Q: What does r2SCAN+D3(BJ) give for W3ZrS6Te2 [Imm2]?
A: The V/N is 20.9 A^3/atom.

Q: What does PBEsol give for Cd2Mg2SeTe3 [P3m1]?
A: The V/N is 32.0 A^3/atom.

Task: estimate the PBEsol result for Fe7Pd [I4/mmm].
Answer: V/N 11.7 A^3/atom

Q: What does PBEsol give for Sr2TiOsO6 [Fm-3m]?
A: The V/N is 11.9 A^3/atom.

Task: estimate the r²SCAN result for Au2InSb [P21/m] (P21/m site ordering, fraction of unlike pairs = 40%).
Answer: V/N 22.0 A^3/atom

Task: estimate the HSE06 result for RbLi3S2 [C2/m] (+1.5% biaxial strain in the (100) plane).
Answer: V/N 21.1 A^3/atom

Q: What does rMS-RPBEl give for Zr4SiN5 [R-3m]?
A: The V/N is 11.3 A^3/atom.

Q: What does r²SCAN give for Cd7ZnSeTe7 [R3m] (biaxially strained by -2% in the (0001) plane)?
A: The V/N is 32.8 A^3/atom.

Q: What does PBEsol give for Sr2Pt6Si [C2/m] (+3% uniaxial strain along [100])?
A: The V/N is 18.4 A^3/atom.

Q: What does LAK give for BeZrIrAl [P-43m]?
A: The V/N is 15.3 A^3/atom.

Q: What does r²SCAN give for AlCo2 [Fd-3m]?
A: The V/N is 12.2 A^3/atom.

Task: estimate the PET-OMat-S+D3(BJ) (machine-learned potential) result for C4Cl3CoO4Si [R3].
Answer: V/N 19.2 A^3/atom